Simulation summary

At the PBE level, Cs2NaYCl6 (Fm-3m) shows a G of 9.8 GPa and a modulus of elasticity of 25 GPa.
At the r2SCAN+rVV10 level, tetragonal CsBrF (I4/mmm) shows a G of 9 GPa and a modulus of elasticity of 23 GPa.
At the r²SCAN level, WReB4 (P-6m2) shows a G of 270 GPa and a modulus of elasticity of 640 GPa.
According to r2SCAN+rVV10, monoclinic Tl2AgCuTe2 (P2_1/m) has a G of 16 GPa and a modulus of elasticity of 43 GPa.